Calculated properties

r²SCAN gives Sc₃AlO₆ in Cmc2₁ a r.m.s. amplitude of vibration of oxygen parallel to the a axis at 298 K of 0.077 Å, a b-axis RMS displacement of O at 298 K of 0.074 Å and an rms thermal displacement of O atoms parallel to c at 298 K of 0.070 Å.